Relaxed structures from a DFT study of randomly placed Mg atoms on Ir sites in Ir (Fm-3m); 12.0 per 100 lattice sites

They can include metastable forms, forms that only their symmetry keeps from distorting, and reference structures, such as a clean host or a free molecule. Many lattices were held, and may come from another functional. Learned potentials proposed many of the starting structures, and made any amorphous part.

A periodic cell (183 Ir and 25 Mg atoms), relaxed in PBEsol with the lattice free:
208
Lattice="3.8507 -9.6135 9.6089 3.8471 -7.6898 -11.528 13.4656 5.7652 0.0018" pbc="T T T"
Ir 5.738 -7.66 -9.611
Mg 7.698 -5.785 -9.595
Ir 11.529 -5.779 -9.6
Ir 9.53 -3.848 -9.601
Ir 13.525 -3.847 -9.589
Ir 17.289 -3.842 -9.625
Ir 15.363 -1.928 -9.575
Mg 5.751 -9.613 -7.727
Ir 9.604 -9.604 -7.677
Ir 3.805 -7.679 -7.704
Ir 7.744 -7.702 -7.661
Ir 11.546 -7.67 -7.7
Ir 9.651 -5.757 -7.674
Ir 13.478 -5.787 -7.68
Ir 17.275 -5.798 -7.693
Mg 11.566 -3.861 -7.7
Ir 15.39 -3.851 -7.675
Ir 13.495 -1.913 -7.679
Ir 15.371 0.004 -7.711
Ir 5.765 -5.817 -7.64
Ir 7.717 -3.841 -7.62
Ir 9.612 -11.547 -5.751
Ir 7.767 -9.644 -5.76
Ir 11.56 -9.6 -5.791
Mg 5.748 -7.719 -5.767
Ir 9.618 -7.709 -5.754
Ir 13.463 -7.684 -5.758
Ir 3.815 -5.757 -5.765
Ir 7.726 -5.78 -5.801
Ir 15.401 -5.796 -5.75
Ir 13.495 -3.864 -5.761
Mg 1.934 -3.848 -5.771
Ir 5.741 -3.84 -5.797
Ir 9.652 -3.824 -5.755
Ir 17.226 -3.842 -5.765
Ir 11.564 -1.923 -5.77
Ir 15.411 -1.888 -5.752
Ir 13.454 -0.018 -5.774
Mg 5.766 -11.537 -5.744
Ir 17.305 -7.696 -5.743
Ir 11.555 -5.801 -5.74
Ir 7.671 -1.91 -5.724
Ir 11.548 -11.528 -3.865
Ir 17.311 -9.611 -3.856
Ir 7.743 -7.705 -3.86
Ir 15.378 -7.704 -3.868
Mg 5.767 -5.765 -3.861
Ir 9.603 -5.774 -3.856
Ir 17.315 -5.765 -3.857
Ir 7.709 -3.849 -3.91
Ir 11.556 -3.841 -3.872
Ir 5.751 -1.913 -3.898
Ir 9.616 -1.938 -3.853
Ir 13.46 -1.928 -3.864
Ir 7.666 0.041 -3.876
Ir 9.636 -13.454 -3.812
Ir 7.716 -11.53 -3.841
Ir 15.384 -11.488 -3.792
Ir 5.771 -9.606 -3.821
Ir 9.638 -9.616 -3.846
Ir 13.461 -9.622 -3.844
Ir 3.813 -7.712 -3.817
Ir 11.553 -7.696 -3.827
Ir 19.241 -7.69 -3.848
Ir 13.456 -5.77 -3.847
Ir 3.812 -3.834 -3.832
Ir 15.379 -3.846 -3.823
Ir 11.599 -0.004 -3.845
Ir 15.399 -0.004 -3.832
Ir 13.492 1.951 -3.834
Ir 11.552 -13.464 -1.954
Mg 9.661 0.013 -1.967
Ir 9.589 -15.369 -1.942
Mg 15.423 -13.466 -1.926
Ir 7.699 -13.423 -1.927
Ir 5.745 -11.551 -1.941
Ir 9.645 -11.519 -1.937
Ir 13.411 -11.519 -1.93
Ir 17.322 -11.5 -1.949
Mg 7.698 -9.614 -1.913
Ir 11.505 -9.605 -1.921
Ir 15.412 -9.573 -1.942
Mg 19.24 -9.6 -1.913
Ir 5.771 -7.677 -1.927
Ir 9.634 -7.667 -1.915
Ir 13.478 -7.72 -1.919
Ir 17.31 -7.698 -1.923
Ir 3.81 -5.767 -1.917
Ir 7.709 -5.805 -1.916
Ir 11.581 -5.783 -1.921
Mg 15.411 -5.789 -1.921
Ir 1.95 -3.87 -1.931
Mg 5.748 -3.853 -1.914
Mg 9.644 -3.88 -1.941
Ir 13.447 -3.866 -1.912
Ir 17.332 -3.828 -1.933
Ir 15.364 -1.956 -1.902
Ir 3.843 -1.91 -1.912
Mg 7.634 -1.916 -1.944
Ir 11.608 -1.923 -1.925
Ir 5.736 -0.02 -1.912
Ir 13.473 0.003 -1.908
Ir 11.555 1.918 -1.936
Ir 13.462 3.848 -1.917
Ir 7.716 -15.4 0.015
Mg 9.608 -13.447 0.042
Ir 7.687 -11.543 -0.005
Ir 11.577 -11.519 0.003
Mg 15.378 -11.505 -0.004
Ir 5.742 -9.618 0.018
Ir 9.608 -9.634 0.019
Ir 13.449 -9.6 0.028
Ir 17.332 -9.592 0.024
Mg 3.838 -7.694 0.007
Ir 7.681 -7.682 0.009
Ir 11.534 -7.682 0.006
Ir 15.374 -7.739 0.019
Ir 19.26 -7.657 0.013
Ir 5.782 -5.803 -0.007
Ir 9.629 -5.769 0.033
Ir 13.464 -5.792 0
Ir 17.321 -5.762 0.01
Ir 3.815 -3.867 0.029
Ir 11.596 -3.863 0.026
Ir 15.374 -3.848 0.023
Ir 1.921 -1.924 0.021
Ir 5.77 -1.923 0.04
Ir 13.459 -1.933 0.001
Ir 3.849 -0.027 0.001
Ir 7.657 0.038 0.022
Ir 11.592 0.009 0.028
Ir 15.374 -0.007 0.003
Ir 5.772 1.931 -0.008
Ir 9.642 1.859 0.009
Ir 13.478 1.916 0.012
Mg 11.529 3.85 0.014
Ir 7.681 -3.88 0.057
Mg 9.651 -1.915 0.063
Ir 7.684 -13.467 1.931
Ir 5.789 -11.508 1.924
Ir 9.611 -11.523 1.92
Ir 13.42 -11.532 1.943
Ir 7.712 -9.616 1.912
Ir 11.537 -9.609 1.914
Ir 5.777 -7.7 1.924
Ir 9.618 -7.701 1.941
Ir 13.479 -7.698 1.92
Ir 17.311 -7.687 1.894
Ir 3.849 -5.758 1.922
Ir 7.683 -5.779 1.925
Ir 11.522 -5.776 1.941
Ir 15.403 -5.773 1.898
Ir 1.919 -3.853 1.936
Ir 13.459 -3.86 1.944
Ir 17.304 -3.858 1.935
Ir 5.78 -3.842 1.897
Ir 9.62 -3.832 1.914
Ir 3.852 -1.912 1.92
Ir 7.682 -1.922 1.916
Ir 11.57 -1.922 1.943
Ir 15.385 -1.917 1.941
Ir 5.763 0.006 1.929
Ir 9.619 0.024 1.926
Ir 13.484 0.011 1.929
Ir 11.542 1.904 1.921
Ir 15.398 -9.619 1.951
Ir 7.68 -11.532 3.838
Ir 5.776 -9.633 3.818
Ir 9.628 -9.595 3.831
Ir 3.856 -7.663 3.827
Ir 7.677 -7.687 3.836
Ir 11.538 -7.691 3.818
Ir 5.797 -5.784 3.845
Ir 9.625 -5.769 3.82
Ir 13.485 -5.779 3.809
Ir 17.305 -5.768 3.847
Ir 3.897 -3.861 3.826
Ir 7.71 -3.868 3.823
Ir 11.535 -3.84 3.815
Ir 15.396 -3.841 3.782
Ir 9.616 -1.932 3.832
Ir 15.393 0.002 3.829
Mg 13.482 -9.616 3.876
Ir 15.421 -7.667 3.856
Ir 13.479 -1.918 3.86
Ir 11.537 -0.036 3.852
Mg 17.291 -3.833 5.749
Ir 11.521 -1.946 5.746
Ir 5.773 -11.518 5.788
Ir 7.668 -9.627 5.773
Ir 5.804 -7.691 5.756
Mg 9.573 -7.694 5.766
Ir 13.46 -7.655 5.769
Ir 3.884 -5.787 5.755
Mg 11.553 -5.754 5.803
Ir 15.389 -5.818 5.779
Ir 7.703 -5.741 5.765
Ir 9.625 -3.856 5.758
Mg 13.511 -3.828 5.758
Ir 15.402 -1.843 5.773
Ir 5.761 -9.613 7.691
Ir 3.858 -7.683 7.674
Ir 7.677 -7.694 7.718
Ir 11.533 -7.743 7.695
Ir 9.595 -5.758 7.714
Ir 13.514 -5.789 7.695
Ir 15.393 -3.834 7.694
Ir 3.882 -9.613 9.587

A periodic cell (183 Ir and 25 Mg atoms), relaxed in PBEsol with the lattice free:
208
Lattice="3.8479 -7.6942 -11.5388 -11.5442 3.8447 -7.6913 7.6948 11.5355 -3.8428" pbc="T T T"
Ir -1.927 3.852 -21.161
Ir 0.021 5.724 -21.155
Ir -1.964 1.905 -19.262
Ir -3.847 3.85 -19.254
Ir 1.915 5.769 -19.25
Ir -5.767 -1.884 -19.246
Ir -3.851 -0.007 -19.223
Ir -0.022 3.867 -19.227
Ir -1.922 5.745 -19.22
Ir 0.007 7.691 -19.231
Ir -5.783 -3.843 -17.255
Ir -7.689 -1.898 -17.293
Ir -3.878 -1.911 -17.326
Ir -5.773 0.008 -17.304
Ir -1.938 -0.012 -17.31
Ir -3.818 1.909 -17.28
Mg -0.057 1.919 -17.348
Ir 3.871 1.952 -17.32
Ir 1.94 3.841 -17.314
Ir -1.96 3.859 -17.317
Ir 5.77 3.877 -17.305
Ir 0.024 5.747 -17.309
Ir -3.873 5.783 -17.302
Mg 3.862 5.776 -17.327
Ir -1.916 7.689 -17.34
Ir 1.928 7.673 -17.285
Ir -0.006 9.618 -17.297
Ir -3.84 -3.828 -15.405
Ir -0.009 -3.833 -15.378
Ir -5.776 -1.916 -15.388
Ir -1.944 -1.911 -15.412
Ir 1.923 -1.907 -15.398
Ir -7.705 0.014 -15.393
Ir -3.848 -0.019 -15.373
Ir 3.891 -0.008 -15.365
Ir -5.756 1.911 -15.373
Ir -1.975 1.914 -15.382
Ir 5.772 1.919 -15.398
Ir -3.851 3.844 -15.384
Ir 3.844 3.848 -15.372
Ir 7.7 3.833 -15.401
Ir 1.93 5.747 -15.396
Ir -5.752 5.768 -15.365
Ir -1.947 5.796 -15.387
Ir 5.775 5.768 -15.356
Ir -3.838 7.717 -15.371
Ir 0.009 7.653 -15.389
Ir 3.846 7.709 -15.369
Ir -1.913 9.586 -15.39
Ir 1.919 9.607 -15.396
Ir 0.005 -0.021 -15.34
Mg 1.972 1.927 -15.31
Mg -0.049 3.889 -15.344
Ir -0.024 -5.763 -13.471
Ir 1.904 -3.891 -13.482
Ir -1.931 -3.842 -13.481
Ir -3.839 -1.949 -13.47
Mg -0.011 -1.947 -13.46
Mg 3.847 -1.943 -13.457
Ir -9.569 -0.003 -13.465
Ir -5.777 -0.009 -13.468
Ir 1.93 -0.024 -13.474
Ir -7.693 1.914 -13.457
Ir -3.867 1.926 -13.452
Ir 3.925 1.898 -13.463
Ir 7.676 1.933 -13.455
Ir 5.795 3.812 -13.483
Mg 9.618 3.83 -13.467
Ir -3.858 5.788 -13.489
Ir 3.845 5.754 -13.482
Ir 7.698 5.774 -13.479
Ir -5.769 7.718 -13.453
Ir -1.901 7.697 -13.46
Ir 5.746 7.708 -13.483
Ir -0.018 9.619 -13.469
Ir -1.949 0.002 -13.446
Ir 5.781 -0.001 -13.436
Ir -0.051 1.894 -13.432
Ir -5.766 3.847 -13.449
Ir -1.963 3.836 -13.433
Ir 1.943 3.895 -13.447
Ir -0.025 5.782 -13.407
Mg 1.922 7.687 -13.428
Ir -3.834 9.577 -13.446
Ir 3.837 9.612 -13.445
Ir -1.92 11.54 -13.446
Ir 3.841 -3.864 -11.555
Ir -3.852 -0.012 -11.558
Ir -0.003 -0.024 -11.561
Ir -1.93 1.93 -11.569
Mg 1.952 1.93 -11.577
Ir -7.672 3.841 -11.55
Ir -0.014 3.846 -11.587
Ir 3.862 3.847 -11.555
Ir 1.944 5.714 -11.552
Ir -5.793 5.76 -11.554
Ir -1.94 5.762 -11.563
Ir 1.911 -5.728 -11.548
Ir -0.019 -3.852 -11.507
Ir -1.953 -1.932 -11.535
Ir 1.944 -1.915 -11.495
Ir 5.798 -1.929 -11.519
Ir -7.708 -0.02 -11.526
Ir 3.867 -0.001 -11.524
Ir -9.598 1.949 -11.548
Ir -5.771 1.897 -11.54
Ir 5.779 1.937 -11.513
Ir -3.863 3.851 -11.539
Ir 7.716 3.854 -11.534
Mg 5.751 5.743 -11.524
Ir 9.598 5.771 -11.523
Ir -3.85 7.673 -11.518
Ir -0.045 7.711 -11.541
Ir 3.901 7.715 -11.516
Mg 7.72 7.714 -11.523
Ir -5.767 9.624 -11.519
Ir -1.939 9.613 -11.534
Ir 1.914 9.658 -11.546
Ir -3.856 11.54 -11.543
Ir 0.017 11.521 -11.529
Ir -1.915 13.4 -11.522
Ir -0.003 -1.881 -9.655
Ir 1.936 -3.842 -9.636
Ir 3.861 -1.935 -9.635
Ir -1.945 -0.051 -9.622
Ir -5.785 -0.022 -9.626
Ir 1.932 -0.025 -9.637
Ir 5.8 -0.002 -9.625
Ir -7.687 1.915 -9.629
Mg -3.844 1.911 -9.602
Mg -0.043 1.91 -9.624
Ir 3.846 1.912 -9.606
Ir -9.605 3.841 -9.648
Ir 5.764 3.825 -9.592
Ir -5.778 3.851 -9.622
Ir -2.006 3.853 -9.606
Ir 1.984 3.863 -9.615
Mg -0.034 5.738 -9.633
Ir 7.707 5.729 -9.603
Ir -7.692 5.766 -9.61
Ir -3.846 5.758 -9.626
Ir 3.827 5.766 -9.6
Ir -5.775 7.679 -9.62
Ir -1.933 7.716 -9.585
Mg 1.939 7.699 -9.617
Ir 5.726 7.684 -9.581
Ir -3.846 9.631 -9.587
Ir -0.013 9.593 -9.626
Ir 3.839 9.642 -9.609
Ir -1.911 11.532 -9.609
Ir 1.912 11.517 -9.603
Ir 0.005 13.467 -9.596
Ir -1.929 -1.925 -7.66
Ir 1.946 -1.923 -7.69
Ir -3.84 -0.04 -7.701
Ir 0.018 0.009 -7.676
Mg 3.853 -0.011 -7.686
Ir -5.809 1.896 -7.695
Ir -1.929 1.931 -7.669
Ir 1.969 1.916 -7.68
Mg -11.487 3.848 -7.699
Mg -7.728 3.841 -7.688
Mg 0.02 3.838 -7.663
Ir 3.83 3.81 -7.697
Ir -3.866 3.884 -7.693
Ir -1.966 5.75 -7.686
Ir 5.773 5.75 -7.714
Ir -5.76 5.78 -7.69
Ir -3.856 7.689 -7.728
Ir 0.017 7.675 -7.676
Ir 3.844 7.698 -7.686
Mg 7.756 7.678 -7.721
Ir -1.922 9.612 -7.695
Ir 1.944 9.632 -7.678
Mg 5.754 9.667 -7.705
Ir -0.007 11.501 -7.692
Ir 3.83 11.553 -7.683
Ir 1.963 5.753 -7.637
Ir 0.019 -1.891 -5.799
Ir -1.913 0.004 -5.783
Ir 1.914 -0.011 -5.766
Mg -3.856 1.937 -5.775
Ir -0.029 1.897 -5.787
Ir 3.862 1.942 -5.752
Ir -5.8 3.855 -5.774
Ir -1.921 3.883 -5.758
Ir -3.893 5.76 -5.754
Ir 0.024 5.75 -5.758
Mg -1.891 7.656 -5.802
Ir 1.936 7.677 -5.796
Ir 1.945 3.825 -5.733
Ir 3.86 5.733 -5.745
Mg 5.735 7.677 -5.735
Ir 3.802 9.634 -5.742
Ir 7.72 9.635 -5.733
Ir 5.766 11.527 -5.736
Ir -5.783 1.924 -3.869
Ir -0.016 3.843 -3.872
Ir 5.781 9.601 -3.853
Ir -0.005 -0.022 -3.822
Ir -1.903 1.909 -3.839
Mg 1.911 1.911 -3.848
Ir 3.862 3.859 -3.826
Ir 1.955 5.749 -3.849
Ir 3.821 7.692 -3.831
Ir 0.004 1.936 -1.915
Ir 1.94 3.833 -1.913
Ir 3.835 5.76 -1.935

A periodic cell (183 Ir and 25 Mg atoms), relaxed in PBEsol with the lattice free:
208
Lattice="-0.0027 11.5404 -7.6921 -0.0009 -7.6875 -11.5287 -15.3963 0.0019 -0.0025" pbc="T T T"
Mg -15.397 1.906 -17.29
Ir -11.589 1.947 -17.306
Ir -7.697 1.92 -17.256
Ir -3.819 1.93 -17.286
Ir -13.468 3.821 -17.279
Ir -9.602 3.818 -17.296
Ir -1.952 3.842 -17.262
Ir -5.754 3.867 -17.28
Ir -5.771 -1.913 -15.366
Ir -1.951 -1.907 -15.374
Ir -11.56 0.023 -15.393
Ir -7.693 -0.01 -15.392
Ir -3.86 -0.002 -15.378
Ir -0.005 0.001 -15.354
Ir -9.646 1.943 -15.374
Ir -5.771 1.939 -15.4
Ir -3.857 3.848 -15.375
Ir -7.698 3.862 -15.417
Ir -0.004 3.861 -15.379
Ir -13.506 5.774 -15.367
Ir -9.642 5.751 -15.366
Ir -5.751 5.766 -15.385
Ir -1.927 5.754 -15.388
Ir -13.448 1.941 -15.335
Ir -1.941 1.936 -15.35
Ir -11.55 3.814 -15.344
Ir -13.486 -3.793 -13.497
Ir -9.613 -3.823 -13.483
Ir -5.756 -3.822 -13.486
Ir -1.939 -3.816 -13.497
Ir -15.375 -1.915 -13.459
Ir -7.719 -1.893 -13.467
Ir -3.843 -1.908 -13.453
Mg -11.544 -1.84 -13.466
Ir -13.499 0.049 -13.455
Ir -9.594 0.026 -13.47
Ir -1.94 0.031 -13.474
Ir -11.526 1.88 -13.452
Ir -3.859 1.913 -13.452
Ir -0.03 1.934 -13.464
Ir -13.476 3.854 -13.459
Ir -1.926 3.856 -13.454
Mg -7.695 5.725 -13.454
Ir -11.562 5.783 -13.499
Ir -3.84 5.766 -13.459
Ir -5.702 7.676 -13.461
Ir -5.759 0.006 -13.449
Mg -7.695 1.952 -13.437
Ir -9.682 3.818 -13.431
Ir -5.714 3.845 -13.446
Ir -0.011 5.789 -13.427
Mg -13.512 -5.753 -11.573
Ir -9.62 -5.792 -11.545
Ir -5.748 -5.796 -11.526
Mg -1.921 -5.715 -11.54
Ir -15.351 -3.821 -11.539
Mg -11.505 -3.797 -11.518
Mg -7.695 -3.843 -11.5
Ir -3.9 -3.847 -11.54
Mg -1.909 -1.951 -11.535
Ir -13.534 -1.92 -11.525
Ir -9.592 -1.872 -11.518
Ir -5.753 -1.906 -11.53
Ir -7.685 -0.051 -11.537
Ir -15.387 0.021 -11.545
Ir -11.564 0.008 -11.508
Ir -3.86 0.014 -11.526
Ir -13.475 1.912 -11.531
Ir -5.732 1.936 -11.527
Ir -1.921 1.903 -11.534
Ir -9.682 1.957 -11.531
Ir -11.572 3.831 -11.538
Ir -7.695 3.84 -11.491
Ir -15.393 3.857 -11.513
Ir -3.862 3.852 -11.529
Ir -13.473 5.768 -11.519
Mg -9.661 5.796 -11.512
Ir -5.778 5.769 -11.54
Ir -1.94 5.78 -11.541
Ir -15.385 7.716 -11.545
Ir -11.614 7.691 -11.527
Ir -7.67 7.707 -11.546
Ir -3.845 7.669 -11.517
Ir -0.012 5.774 -9.656
Mg -11.538 -5.807 -9.553
Ir -7.728 -5.828 -9.602
Ir -3.864 -5.757 -9.617
Ir -13.521 -3.809 -9.579
Ir -9.638 -3.837 -9.587
Ir -5.716 -3.843 -9.61
Ir -1.917 -3.849 -9.562
Ir -11.554 -1.924 -9.631
Ir -3.831 -1.937 -9.627
Ir -0.01 -1.911 -9.578
Ir -7.691 -1.841 -9.583
Ir -13.488 0 -9.609
Ir -9.649 -0.022 -9.621
Ir -5.75 -0.029 -9.615
Ir -1.928 0.013 -9.593
Mg -7.71 1.902 -9.631
Ir -3.832 1.926 -9.612
Ir -0.009 1.909 -9.61
Ir -11.552 1.95 -9.594
Ir -13.481 3.841 -9.645
Ir -9.643 3.828 -9.612
Ir -1.934 3.845 -9.631
Ir -5.758 3.888 -9.615
Ir -11.552 5.776 -9.627
Ir -7.679 5.756 -9.617
Ir -3.831 5.764 -9.598
Ir -13.476 7.711 -9.616
Ir -5.777 7.681 -9.64
Ir -1.934 7.688 -9.608
Ir -11.546 9.601 -9.619
Ir -7.681 9.595 -9.608
Ir -3.852 9.614 -9.634
Ir -0.025 9.561 -9.602
Ir -15.377 -5.778 -9.531
Ir -9.62 7.676 -9.549
Mg -7.7 -3.856 -7.752
Ir -11.535 -3.817 -7.69
Ir -3.853 -3.841 -7.685
Ir -0.018 -3.841 -7.684
Ir -13.478 -1.917 -7.688
Ir -9.683 -1.908 -7.704
Ir -5.734 -1.895 -7.712
Ir -1.91 -1.911 -7.694
Ir -11.556 0.03 -7.704
Ir -7.699 -0.019 -7.664
Ir -3.845 -0.015 -7.703
Ir -0.01 0.031 -7.661
Ir -13.465 1.939 -7.691
Mg -5.752 1.939 -7.675
Ir -1.968 1.913 -7.696
Ir -11.549 3.845 -7.687
Mg -0.021 3.831 -7.677
Ir -7.711 3.901 -7.695
Ir -3.806 3.871 -7.684
Mg -13.452 5.78 -7.684
Ir -9.668 5.762 -7.717
Ir -5.761 5.774 -7.688
Ir -1.903 5.779 -7.686
Ir -11.552 7.71 -7.712
Ir -7.699 7.675 -7.705
Ir -3.839 7.681 -7.687
Ir -0.034 7.673 -7.702
Ir -13.428 9.605 -7.711
Ir -9.592 9.623 -7.714
Mg -5.766 9.626 -7.695
Ir -2.007 9.626 -7.715
Ir -11.568 11.506 -7.71
Ir -9.601 1.924 -7.65
Ir -13.459 -3.836 -5.774
Ir -9.671 -3.833 -5.784
Ir -1.942 -3.845 -5.774
Ir -11.555 -1.907 -5.789
Mg -7.665 -1.936 -5.813
Ir -3.871 -1.927 -5.765
Ir -0.009 -1.939 -5.769
Ir -13.461 -0.001 -5.809
Ir -9.668 0.031 -5.813
Ir -5.722 -0.004 -5.754
Ir -1.956 -0.006 -5.78
Ir -11.562 1.934 -5.818
Ir -7.676 1.92 -5.819
Ir -0.007 1.935 -5.775
Ir -1.952 3.843 -5.752
Ir -9.633 3.896 -5.793
Ir -7.661 5.768 -5.778
Ir -3.871 5.781 -5.779
Ir -13.441 7.692 -5.751
Mg -9.624 7.698 -5.773
Ir -5.788 7.696 -5.76
Ir -1.948 7.676 -5.76
Ir -3.827 1.943 -5.748
Ir -13.464 3.835 -5.725
Ir -5.765 3.851 -5.746
Ir -11.531 5.763 -5.726
Ir -0.018 5.817 -5.743
Ir -1.931 -1.944 -3.853
Ir -3.864 -0.004 -3.854
Mg -0.018 -0.017 -3.858
Mg -9.659 1.921 -3.864
Ir -5.777 1.952 -3.874
Ir -0.03 3.862 -3.872
Ir -13.484 5.77 -3.897
Ir -9.593 5.758 -3.852
Ir -13.47 -1.898 -3.849
Mg -9.663 -1.94 -3.811
Ir -5.75 -1.944 -3.808
Ir -11.578 -0.041 -3.843
Mg -7.669 0.046 -3.816
Mg -13.429 1.925 -3.835
Ir -1.922 1.933 -3.819
Ir -11.539 3.89 -3.804
Ir -7.687 3.853 -3.839
Ir -3.851 3.866 -3.844
Ir -1.965 -0.014 -1.97
Ir -0.033 1.94 -1.973
Ir -13.449 -0.044 -1.928
Ir -9.626 -0.004 -1.869
Ir -5.743 0.03 -1.93
Ir -7.688 1.933 -1.897
Ir -3.857 1.94 -1.941
Ir -11.514 1.954 -1.885
Ir -7.689 0.015 -0.038
Ir -3.8 0.001 -0.001
Mg -0.025 -0.026 -0.039
